Calculated properties

O vacancy with 2 N in place of 2 O beside it near the interface of amorphous Al2O3 on amorphous InGaZnO4, 1.2 Å into the a-Al2O3 from interface 1
functional: DFT (r2SCAN)
remark: one site in one model; includes a wider rearrangement of the stack; a lower structure may be missing; not checked against measurements
passivation reaction energy (exothermic negative), chemical potentials from N2 and O2 molecules, Fermi level at midgap of amorphous InGaZnO4: 9.87 eV

O vacancy with 2 N in place of 2 O beside it near the interface of amorphous Al2O3 on amorphous InGa3Zn2O8, 0.3 Å into the a-InGa3Zn2O8 from interface 1
functional: hybrid DFT (HSE06)
remark: one site in one model; includes a wider rearrangement of the stack; a lower structure may be missing; the defect moves or rebonds away from this site; not checked against measurements
passivation reaction energy (exothermic negative), chemical potentials from N2 and O2 molecules, Fermi level at midgap of amorphous InGa3Zn2O8: 7.81 eV

an O vacancy with 2 N in place of 2 O beside it near the interface of amorphous HfO2 on amorphous InGaZn4O7, 0.6 Å into the amorphous InGaZn4O7 from interface 1
functional: HISS
remark: one site in one model; a nearby site is lower; a lower state of another sort isn't counted; includes a wider rearrangement of the stack; a lower structure may be missing; the defect moves or rebonds away from this site; not checked against measurements
passivation reaction energy (exothermic negative), chemical potentials from N2 and O2 molecules, Fermi level at midgap of amorphous InGaZn4O7: 6.89 eV

an O vacancy with 2 N in place of 2 O beside it near the interface of amorphous Al2O3 on amorphous InGaZn4O7, 0.2 Å into the amorphous Al2O3 from interface 1
functional: hybrid DFT (HSE06)
remark: one site in one model; a nearby site is lower; a lower state of another sort isn't counted; a lower structure may be missing; includes a wider rearrangement of the stack; not checked against measurements
passivation reaction energy (exothermic negative), chemical potentials from N2 and O2 molecules, Fermi level at midgap of amorphous InGaZn4O7: 8.05 eV